First-principles data

Boltzmann equation in r2SCAN+U, with Sc's mass set to 114.8 predicts that MoAlScO6 in #150 (temperature: 300, mass of: Sc, mass: 114.8) has a κl,avg (300 K, BTE, r2SCAN+U, mass of one element modified) of 3.54 W/m·K, an isotopically pure κ_lat at 300 K (orientational average, phonon BTE, r²SCAN+U, mass substitution on one element) of 3.57 W/m·K, a mean relative phonon linewidth at 300 K (BTE, r2SCAN+U, one element's mass changed) of 2.9 %, a relative coherence contribution to the lattice thermal conductivity at 300 K (BTE, r2SCAN+U, mass of one element modified) of 18 %, a four-phonon scattering fraction for heat-carrying phonons at 300 K (BTE, r2SCAN+U, one element's mass changed) of 6 % and a phonon mean free path at 50% cumulative lattice thermal conductivity at 300 K (BTE, r2SCAN+U, one element's mass changed) of 53 nm.